Simulation summary

[sX-LDA] BaInP (Pnma): average DOS within approximately ±0.4 eV of the Fermi level = 0.169 states/eV per atom
[LAK] CaRu2As2 (I4/mmm): average DOS within approximately ±0.4 eV of the Fermi level = 0.309 states/eV per atom
[r²SCAN+SOC] TaPd (P4/nmm), substitutional Cd impurity at the Ta site (Cd_{Ta}), substituted fraction x = 1/16: average DOS within approximately ±0.4 eV of the Fermi level = 0.480 states/eV per atom
[AM05] Hf2Zr6CN7 (P-1): average DOS within approximately ±0.4 eV of the Fermi level = 0.302 states/eV per atom
[r²SCAN+rVV10] CoAlSi (P21/m), neutral Co-on-Si antisite (Co_{Si}), cell size N_atoms = 36 (remark: doubtful: the average over energy may be far from the value at the Fermi level itself, and can even change the other way): average DOS within approximately ±0.4 eV of the Fermi level = 0.443 states/eV per atom
[AM05] TaWCo4 (P-3m1): average DOS within approximately ±0.4 eV of the Fermi level = 1.466 states/eV per atom
[GGA-PBEsol] SrPdIn (Pnma): average DOS within approximately ±0.4 eV of the Fermi level = 0.516 states/eV per atom
[r²SCAN+rVV10] TaNb2WSe8 (Pmm2): average DOS within approximately ±0.4 eV of the Fermi level = 0.532 states/eV per atom
[r2SCAN meta-GGA] La2RhBi4 (P-4m2), Si substituting for Bi (site 2 of 3), 1 in 16: average DOS within approximately ±0.4 eV of the Fermi level = 0.663 states/eV per atom
[r2SCAN meta-GGA] BaRh4Si4 (I4/m), Ge substituting for Si, 1 in 12: average DOS within approximately ±0.4 eV of the Fermi level = 0.327 states/eV per atom
[HSE06 hybrid DFT] GeSbTe3, substitutional P impurity at the Sb site (P_{Sb}) in a sheet, substituted fraction x = 1/8: average DOS within approximately ±0.4 eV of the Fermi level = 0.406 states/eV per atom
[optB86b-vdW] MgWPt2 (P4/mmm), substitutional Cd impurity at the Mg site (Cd_{Mg}), substituted fraction x = 1/8: average DOS within approximately ±0.4 eV of the Fermi level = 0.510 states/eV per atom
[HSE06 hybrid DFT] Hf3Te2 (I4/mmm): average DOS within approximately ±0.4 eV of the Fermi level = 0.399 states/eV per atom
[HSE06 hybrid DFT] NbMoCN (P-6m2): average DOS within approximately ±0.4 eV of the Fermi level = 0.277 states/eV per atom
[r²SCAN+SOC] W2AgCuAl8 (P312), substitutional Ta impurity at the W site (Ta_{W}) (next to 9 Al and 3 Cu), substituted fraction x = 1/6: average DOS within approximately ±0.4 eV of the Fermi level = 0.475 states/eV per atom
[HSE06 hybrid DFT] YZrSe3 (P-1), neutral Zr vacancy, 30-atom cell: average DOS within approximately ±0.4 eV of the Fermi level = 0.195 states/eV per atom
[r2SCAN meta-GGA] PtNiCuAl (Pmmm): average DOS within approximately ±0.4 eV of the Fermi level = 0.301 states/eV per atom
[optB88-vdW] BaSr2Zn (P4mm): average DOS within approximately ±0.4 eV of the Fermi level = 1.026 states/eV per atom
[HSE06 hybrid DFT] Zr2AgAl2 (P4/mbm), neutral Zr vacancy, 40-atom cell: average DOS within approximately ±0.4 eV of the Fermi level = 0.406 states/eV per atom
[r²SCAN+SOC] Ta4Rh3 (P6/mmm): average DOS within approximately ±0.4 eV of the Fermi level = 0.715 states/eV per atom
[HSE06 hybrid DFT] MnCo4In3 (C2/m): average DOS within approximately ±0.4 eV of the Fermi level = 0.412 states/eV per atom, spin polarisation in the vicinity of the Fermi level = -45.81 %, highest spin moment of any atom = 3.970 μB
[mBEEF] Sn5Se6 (C2/m): average DOS within approximately ±0.4 eV of the Fermi level = 0.388 states/eV per atom
[HSE06 hybrid DFT] Ru2NiAl2 (I4mm): average DOS within approximately ±0.4 eV of the Fermi level = 0.679 states/eV per atom
[DFT-LDA] Ga4N2AsSb (P-4m2) (remark: doubtful): average DOS within approximately ±0.4 eV of the Fermi level = 0.193 states/eV per atom